Q: What does AM05 give for neutral In_{Sb} (site 2 of 2) in ordered InAs₀.₂₅Sb₀.₇₅ (I4̄2m, No. 121) (32-atom cell, from the pure elements) (remark: doubtful: it includes the strain energy of another functional's geometry)?
A: The defect formation enthalpy ΔH_f is 1.00 eV.

Task: estimate the PET-OMat-S (machine-learned potential) result for neutral Sn_{Si} (site 8 of 8) in Ge1 Si8 Sn3 (P3m1, No. 156) (48-atom cell, from the pure elements).
Answer: defect formation enthalpy ΔH_f 0.64 eV